DFT results

With r2SCAN-D4/SMD//B3LYP-D4, we obtain for Si nitride Si-N scission by HCl (Si(NH$_2$)$_2$F-NHSiH$_3$ cluster, aqueous phase) (associative reaction path, 1 M etchant as a preformed complex, 3 added explicit waters) (remark: this method missed its lab check; probably overstates the barrier, as another protonated group would leave first; ωB97M-V's Si-N barriers are far below those from measured etch rates) an effective activation Gibbs energy at 25 °C (maximum rise above the lowest preceding minimum, reactants and off-path minima included) of 115.7 kJ/mol and a decadic logarithm of the Eyring–Polanyi rate per bond in s⁻¹ at 25 °C with the pre-formed etchant complex at 1 mol dm⁻³ of -7.5.
With r2SCAN-D4/SMD//B3LYP-D4, we obtain for the aqueous cleavage of the In-O bond of In(OH)2(H2O)-OZn(OH)(H2O)2 (a cluster model of an oxide of In, Ga, Zn or Sn, such as IGZO or ITO) by F⁻ (3 further explicit waters, etchant at 1 mol/L, an alternative to the lowest path found, a path on which the metal first binds the new group) (remark: this method missed its lab check; rough, as a constrained structure stands in for a saddle; the metal has fewer neighbors than in many solids, so may react far more easily than its film; the metal may hold too few waters; ωB97M-V's barriers on metals are below measured ones; forms with a further bridge, which can be much lower, were left out) a largest free energy barrier at 25 °C measured from the reactants or any preceding minimum of 42.1 kJ/mol.
Calculations on the aqueous cleavage of the Si-Si bond of Si(SiH3)2(OH)-SiH3 (a cluster model of silicon) by F⁻ (6 further explicit waters, etchant at 1 mol/L, associative path) with ωB97M-V/SMD//B3LYP-D4 (remark: this method missed its lab check; rough, as its top isn't a saddle) yield a largest free energy barrier at 25 °C measured from the reactants or any preceding minimum of 59.7 kJ/mol, a log10 of the reaction rate per bond in 1/s from the Eyring equation at 25 °C with 1 M etchant of 2.3 and a log_10 of the second-order transition-state theory rate constant per bond in M⁻¹ s⁻¹ (25 °C, dilute limit) of 2.3.
With PBE0-D3(BJ)/SMD//B3LYP-D4, we obtain for NH$_4$⁺-assisted cleavage by F⁻ of the Ge–Si bond in a GeH$_2$(SiH$_3$)-SiH$_3$ cluster representing SiGe in water (reactants plus 3 explicit H2O, preformed etchant complex conc. 1 M, direct non-adduct route) (remark: this method missed its lab check; ωB97M-V's barriers for Ge and SiGe are far above those from measured etch rates) a largest free energy barrier at 25 °C measured from the reactants or any preceding minimum of 175.8 kJ/mol and a decadic logarithm of the Eyring–Polanyi rate per bond in s⁻¹ at 25 °C with the pre-formed etchant complex at 1 mol dm⁻³ of -18.0.
Calculations on the aqueous Ge(GeH$_3$)(OH)$_2$–H + F⁻ reaction (Ge–H scission, cluster model of germanium) (explicit solvation by 3 further H2O, 1 mol dm⁻³ etchant, by an associative mechanism) with r2SCAN-D4/SMD//B3LYP-D4 (remark: this method missed its lab check; ωB97M-V's barriers for Ge and SiGe are far above those from measured etch rates) yield a largest free energy barrier at 25 °C measured from the reactants or any preceding minimum of 122.4 kJ/mol and a log10 of the reaction rate per bond in 1/s from the Eyring equation at 25 °C with 1 M etchant of -8.7.
Calculations on the aqueous cleavage of the Si-N bond of Si(NH2)3-NHSiH3 (a cluster model of silicon nitride) by acid hydrolysis with H3O⁺ (3 further explicit waters, etchant at 1 mol/L, a second alternative to the lowest path found, associative path) with r2SCAN-D4/SMD//B3LYP-D4 (remark: this method missed its lab check; ωB97M-V's Si-N barriers are far below those from measured etch rates) yield a largest free energy barrier at 25 °C measured from the reactants or any preceding minimum of 63.4 kJ/mol.
Calculations on the aqueous cleavage of the Si-O bond of Si(OSi(OH)3)F2-OSi(OH)3 (a cluster model of SiO2) by F⁻ (explicit solvation by 3 further H2O, 1 mol dm⁻³ etchant, by an associative mechanism) with ωB97M-V/SMD//B3LYP-D4 (remark: this method missed its lab check) yield a largest free energy barrier at 25 °C measured from the reactants or any preceding minimum of 48.1 kJ/mol, a log10 of the reaction rate per bond in 1/s from the Eyring equation at 25 °C with 1 M etchant of 4.4 and a log_10 of the second-order transition-state theory rate constant per bond in M⁻¹ s⁻¹ (25 °C, dilute limit) of 7.0.
With r2SCAN-D4/SMD//B3LYP-D4, we obtain for the aqueous cleavage of the Si-N bond of Si(CH3)3-NHSiH3 (a cluster model of SiCN) by F⁻ (3 further explicit waters, etchant at 1 mol/L, direct path with no adduct) (remark: this method missed its lab check; ωB97M-V's Si-N barriers are far below those from measured etch rates) a largest free energy barrier at 25 °C measured from the reactants or any preceding minimum of 95.8 kJ/mol and a log10 of the reaction rate per bond in 1/s from the Eyring equation at 25 °C with 1 M etchant of -4.0.
Calculations on the aqueous cleavage of the Si-O bond of Si(OCH3)2(CH=CH2)-OCH3 by OH⁻ (3 further explicit waters, etchant at 1 mol/L, associative path) with ωB97M-V/SMD//B3LYP-D4 (remark: this method missed its lab check) yield a largest free energy barrier at 25 °C measured from the reactants or any preceding minimum of 69.3 kJ/mol, a log10 of the reaction rate per bond in 1/s from the Eyring equation at 25 °C with 1 M etchant of 0.7 and a log_10 of the second-order transition-state theory rate constant per bond in M⁻¹ s⁻¹ (25 °C, dilute limit) of 0.7.
With LC-ωPBE-D3(BJ)/SMD//B3LYP-D4, we obtain for Si-H bond breaking by aqueous OH⁻ etchant on silicon (SiH(SiH$_3$)$_2$-H cluster model) (explicit solvation by 2 further H2O, 1 mol dm⁻³ etchant, by an associative mechanism) (remark: this method missed its lab check; rough, as its top isn't a saddle) a largest free energy barrier at 25 °C measured from the reactants or any preceding minimum of 69.5 kJ/mol and a log10 of the reaction rate per bond in 1/s from the Eyring equation at 25 °C with 1 M etchant of 0.6.
With PBE0-D3(BJ)/SMD//B3LYP-D4, we obtain for the aqueous cleavage of the Si-C bond of Si(CH2SiH3)2F-CH2SiH3 (a cluster model of SiC or SiCO) by acid hydrolysis with H3O⁺ (3 further explicit waters, etchant at 1 mol/L, direct path with no adduct) (remark: this method missed its lab check; probably too high, as the hydronium must stay beside the bond) a largest free energy barrier at 25 °C measured from the reactants or any preceding minimum of 167.5 kJ/mol and a log10 of the reaction rate per bond in 1/s from the Eyring equation at 25 °C with 1 M etchant of -16.6.
Calculations on acid hydrolysis of the Si-O bond in SiF$_3$-OB(OH)$_2$ (a borosilicate glass cluster model) with H$_3$O⁺ in aqueous solution (explicit solvation by 3 further H2O, 1 mol dm⁻³ etchant, by an associative mechanism) with PBE0-D3(BJ)/SMD//B3LYP-D4 (remark: this method missed its lab check; a lower path may exist; probably too high, as the hydronium must stay beside the bond) yield a largest free energy barrier at 25 °C measured from the reactants or any preceding minimum of 71.6 kJ/mol and a log10 of the reaction rate per bond in 1/s from the Eyring equation at 25 °C with 1 M etchant of 0.2.
Calculations on the F⁻ pathway for Si–O cleavage of the SiO_xN_y model cluster SiF$_3$-OSi(NH$_2$)$_3$ in water (1 M etchant, 3 more waters treated explicitly, associative channel, distinct from the lowest-lying path found) with PBE0-D3(BJ)/SMD//B3LYP-D4 (remark: this method missed its lab check; rough, as a constrained structure stands in for a saddle) yield a largest free energy barrier at 25 °C measured from the reactants or any preceding minimum of 51.0 kJ/mol.
Calculations on the aqueous cleavage of the Si-Si bond of Si(SiH3)(NH2)(OH)-SiH3 (a cluster model of silicon with nitrogen) by water (in neat water with 3 additional explicit waters, associative route) with PBE0-D3(BJ)/SMD//B3LYP-D4 (remark: this method missed its lab check) yield a largest free energy barrier at 25 °C measured from the reactants or any preceding minimum of 63.8 kJ/mol and a log10 of the per-bond transition state theory rate in s⁻¹ at 25 °C in pure H2O of 1.6.
With ωB97M-V/C-PCM//B3LYP-D4, we obtain for the aqueous cleavage of the Si-O bond of Si(OH)3-OSiH3 (a cluster model of SiO2) by water (helped by NH4⁺) (1 M etchant, 3 more waters treated explicitly, associative channel, distinct from the lowest-lying path found) (remark: this method missed its lab check) a largest free energy barrier at 25 °C measured from the reactants or any preceding minimum of 97.2 kJ/mol.
Calculations on Ge-Ge bond cleavage by F⁻ in the germanium cluster model Ge(GeH$_3$)F$_2$-GeH$_3$ in water (explicit solvation by 3 further H2O, 1 mol dm⁻³ etchant, by an associative mechanism) with ωB97M-V/SMD//B3LYP-D4 (remark: this method missed its lab check; B3LYP-D4 and ωB97M-V disagree, so the saddle may be misplaced; ωB97M-V's barriers for Ge and SiGe are far above those from measured etch rates) yield a largest free energy barrier at 25 °C measured from the reactants or any preceding minimum of 124.6 kJ/mol, a log10 of the reaction rate per bond in 1/s from the Eyring equation at 25 °C with 1 M etchant of -9.0 and a log_10 of the second-order transition-state theory rate constant per bond in M⁻¹ s⁻¹ (25 °C, dilute limit) of -9.0.
Calculations on the aqueous reaction of HF plus H$_3$O⁺ with SiF$_3$-OB(OH)$_2$ (a cluster representing borosilicate glass) that breaks the Si-O bond (associative reaction path, 1 M etchant as a preformed complex, 3 added explicit waters) with r2SCAN-D4/SMD//B3LYP-D4 (remark: this method missed its lab check) yield a largest free energy barrier at 25 °C measured from the reactants or any preceding minimum of 42.2 kJ/mol and a decadic logarithm of the Eyring–Polanyi rate per bond in s⁻¹ at 25 °C with the pre-formed etchant complex at 1 mol dm⁻³ of 5.4.
With ωB97M-V/SMD//B3LYP-D4, we obtain for the aqueous oxidation of the Si-Si bond of SiH(OSiH3)(SiH3)-SiH3 (a cluster model of silicon's native oxide) by H2O2 (stepwise oxidation mechanism, 3 additional explicit waters, etchant concentration 1 mol/L) (remark: this method missed its lab check) a largest free energy barrier at 25 °C measured from the reactants or any preceding minimum of 93.6 kJ/mol, a log10 of the reaction rate per bond in 1/s from the Eyring equation at 25 °C with 1 M etchant of -3.6 and a log_10 of the second-order transition-state theory rate constant per bond in M⁻¹ s⁻¹ (25 °C, dilute limit) of -3.6.
With ωB97M-V/SMD//B3LYP-D4, we obtain for the aqueous cleavage of the Si-O bond of Si(OH)-O at a corner of the cage Si4O6, whose other corners bear H (a cluster model of SiO2) by OH⁻ (explicit solvation by 3 further H2O, 1 mol dm⁻³ etchant, by an associative mechanism) (remark: this method missed its lab check) a largest free energy barrier at 25 °C measured from the reactants or any preceding minimum of 64.9 kJ/mol, a log10 of the reaction rate per bond in 1/s from the Eyring equation at 25 °C with 1 M etchant of 1.4 and a log_10 of the second-order transition-state theory rate constant per bond in M⁻¹ s⁻¹ (25 °C, dilute limit) of 7.7.
Calculations on the Si-O bond-breaking step in PSG wet etching by aqueous HF (cluster model Si(OH)$_3$-OPO(OH)$_2$) (1 M etchant, 3 more waters treated explicitly, associative channel, distinct from the lowest-lying path found) with DLPNO-CCSD(T)/CBS//B3LYP-D4 plus ωB97M-V/SMD solvation (remark: this method missed its lab check) yield a largest free energy barrier at 25 °C measured from the reactants or any preceding minimum of 45.1 kJ/mol.
With r2SCAN-D4/SMD//B3LYP-D4, we obtain for the wet-etch step in which HF$_2$⁻(aq) breaks the Si-Si bond of SiH(GeH$_3$)$_2$-SiH$_3$ (cluster model of SiGe) (with 3 extra explicit water molecules and 1 M etchant, via a direct route with no adduct, other than the lowest route identified) (remark: this method missed its lab check) a largest free energy barrier at 25 °C measured from the reactants or any preceding minimum of 122.0 kJ/mol.
With LC-ωPBE-D3(BJ)/SMD//B3LYP-D4, we obtain for silicon–hydrogen bond scission in Si(OH)$_2$F-H on reaction with OH⁻ under aqueous conditions (explicit solvation by 3 further H2O, 1 mol dm⁻³ etchant, by an associative mechanism) (remark: this method missed its lab check) a largest free energy barrier at 25 °C measured from the reactants or any preceding minimum of 47.1 kJ/mol and a log10 of the reaction rate per bond in 1/s from the Eyring equation at 25 °C with 1 M etchant of 4.5.
Calculations on the aqueous cleavage of the Ge-Ge bond of GeH2(GeH3)-GeH3 (a cluster model of germanium) by F⁻ with NH4⁺ (3 additional explicit water molecules, 1 M preassociated etchant, direct pathway without an adduct, not the lowest pathway found) with PBE0-D3(BJ)/SMD//B3LYP-D4 (remark: this method missed its lab check; rough, as a constrained structure stands in for a saddle; ωB97M-V's barriers for Ge and SiGe are far above those from measured etch rates) yield a largest free energy barrier at 25 °C measured from the reactants or any preceding minimum of 170.9 kJ/mol.
With PBE0-D3(BJ)/SMD//B3LYP-D4, we obtain for the aqueous cleavage of the Si-O bond of SiF-O at a corner of the cage Si4O6, whose other corners bear H (a cluster model of SiO2) by acid hydrolysis with H3O⁺ (1 M etchant, 3 more waters treated explicitly, associative channel, distinct from the lowest-lying path found) (remark: this method missed its lab check; probably too high, as the hydronium must stay beside the bond) a largest free energy barrier at 25 °C measured from the reactants or any preceding minimum of 60.4 kJ/mol.
With ωB97M-V/C-PCM//B3LYP-D4, we obtain for the aqueous cleavage of the Si-O bond of Si(C2H5)(OH)2-OSiH3 (a cluster model of a low-k film or a silane's monolayer) by F⁻ (explicit solvation by 3 further H2O, 1 mol dm⁻³ etchant, by an associative mechanism) (remark: this method missed its lab check) a largest free energy barrier at 25 °C measured from the reactants or any preceding minimum of 64.7 kJ/mol and a log10 of the reaction rate per bond in 1/s from the Eyring equation at 25 °C with 1 M etchant of 1.5.
Calculations on silicon–hydrogen bond scission in SiH$_3$-H on reaction with HF$_2$⁻ under aqueous conditions (explicit solvation by 3 further H2O, 1 mol dm⁻³ etchant, by an associative mechanism) with ωB97M-V/C-PCM//B3LYP-D4 (remark: this method missed its lab check) yield a largest free energy barrier at 25 °C measured from the reactants or any preceding minimum of 71.1 kJ/mol and a log10 of the reaction rate per bond in 1/s from the Eyring equation at 25 °C with 1 M etchant of 0.3.
With LC-ωPBE-D3(BJ)/SMD//B3LYP-D4, we obtain for Si–N hydrolysis at Si(OH)$_2$-NH in cyclic Si(OH)$_2$NH(SiH$_2$NH)$_2$ (silicon nitride cluster model, aq, H$_3$PO$_4$-assisted) (associative pathway, second alternative to the lowest one located, 3 additional explicit waters, etchant concentration 1 mol/L) (remark: this method missed its lab check; ωB97M-V's Si-N barriers are far below those from measured etch rates) a largest free energy barrier at 25 °C measured from the reactants or any preceding minimum of 47.8 kJ/mol.
Calculations on the reaction Si(OH)F$_2$-OSiH$_3$ + HO$_2$⁻ (aq, Si-O cleavage, anion O-O bond kept, SiO$_2$ cluster model) (explicit solvation by 3 further H2O, 1 mol dm⁻³ etchant, by an associative mechanism) with ωB97M-V/C-PCM//B3LYP-D4 (remark: this method missed its lab check) yield an effective activation Gibbs energy at 25 °C (maximum rise above the lowest preceding minimum, reactants and off-path minima included) of 80.7 kJ/mol and a log10 of the reaction rate per bond in 1/s from the Eyring equation at 25 °C with 1 M etchant of -1.4.
With DLPNO-CCSD(T)/CBS//B3LYP-D4 plus ωB97M-V/SMD solvation, we obtain for H$_3$O⁺ attack on Si(SiH$_3$)(OH)$_2$-SiH$_3$ (a molecular model of silicon) in water with hydrolysis of the Si–Si bond (1 M etchant, 3 more waters treated explicitly, associative channel, distinct from the lowest-lying path found) (remark: this method missed its lab check; probably too high, as the hydronium must stay beside the bond) a largest free energy barrier at 25 °C measured from the reactants or any preceding minimum of 161.0 kJ/mol.
With LC-ωPBE-D3(BJ)/SMD//B3LYP-D4, we obtain for the wet-etch step in which OH⁻(aq) breaks the Si-Si bond of SiH$_2$(OH)-Si(SiH$_3$)(GeH$_3$)$_2$ (cluster model of SiGe) (direct reaction in 1 M etchant without forming an adduct, 3 extra explicit solvent waters) (remark: this method missed its lab check) a largest free energy barrier at 25 °C measured from the reactants or any preceding minimum of 75.4 kJ/mol and a log10 of the reaction rate per bond in 1/s from the Eyring equation at 25 °C with 1 M etchant of -0.4.
Calculations on the aqueous InCl$_2$(H$_2$O)-SbH$_2$ + OH⁻ reaction (In–Sb cleavage, InSb cluster model) (microsolvated by 3 additional H2O, c(etchant) = 1 mol/L, bond hydrolysis) with ωB97M-V/C-PCM//B3LYP-D4 (remark: this method missed its lab check; the metal has fewer neighbors than in many solids, so may react far more easily than its film; the metal may hold too few waters; ωB97M-V's barriers on metals are below measured ones) yield a largest free energy barrier at 25 °C measured from the reactants or any preceding minimum of 109.0 kJ/mol and a log10 of the reaction rate per bond in 1/s from the Eyring equation at 25 °C with 1 M etchant of -6.3.
With r2SCAN-D4/SMD//B3LYP-D4, we obtain for the reaction in which OH⁻ cleaves the Ti–N bond of Ti(OH)$_3$-NHTi(OH)$_3$, a model fragment of an oxidised titanium nitride surface, in an aqueous medium (microsolvated by 3 additional H2O, c(etchant) = 1 mol/L, bond hydrolysis) (remark: this method missed its lab check; the metal has fewer neighbors than in many solids, so may react far more easily than its film; the metal may hold too few waters; ωB97M-V's barriers on metals are below measured ones; forms with a further bridge, which can be much lower, were left out) a largest free energy barrier at 25 °C measured from the reactants or any preceding minimum of 5.7 kJ/mol and a log10 of the reaction rate per bond in 1/s from the Eyring equation at 25 °C with 1 M etchant of 11.8.